{"formula": "AlB2N3", "sg": "No. 8", "case": "+1% biaxial strain in the (001) plane", "xc": "r²SCAN+rVV10", "lattice parameter a [Å]": 5.786, "lattice parameter b [Å]": 2.655, "cell parameter along the c axis [Å]": 6.988, "D_calc [g/cm^3]": 2.872, "mean nearest-neighbour distance [Å]": 1.537, "minimum first-shell coordination distance d_min of B [Å]": 1.474}
{"formula": "Mg3Zn3S2Se4", "sg": "No. 8", "case": "+1% uniaxial strain along [010]", "xc": "HSE06", "lowest ω_opt(Γ) (< 0 if imaginary) [cm-1]": 55.01}